DFT results

crystal  case  functional  remark  Bader charge of N (ground state) [e]  Bader charge of N (with the core hole, counting its charge) [e]
bare (0001) β-Si$_3$N$_4$  surface N atom (bonded to H and 2 Si; 0.3 Å below the adsorbate-free surface's top heavy atom) beside reacted SiMe3Cl (split into C3H8Si (on N and Si), H (on N) and Cl (on Si)), surface concentration Γ = 0.67 nm⁻²  r2SCAN on r2SCAN+rVV10 geometries  the surface is metastable, as it has a lower form; other products may be lower  -1.97  -1.56